First-principles data

## aqueous [SnCl3(OH)(H2O)2], octahedral, singlet
ωB97M-V/SMD//B3LYP-D4 with no outer waters results
minimum Sn–Cl Wiberg bond order: 0.68
highest tin–chlorine Wiberg bond order: 0.69
WBI(Sn–OH): 0.61
Wiberg bond order between Sn and coordinated water: 0.28

## aqueous species SnCl4(OH)2²⁻, octahedral, singlet
ωB97M-V/SMD//B3LYP-D4 with no outer waters results
minimum Sn–Cl Wiberg bond order: 0.52
highest tin–chlorine Wiberg bond order: 0.56
WBI(Sn–OH): 0.56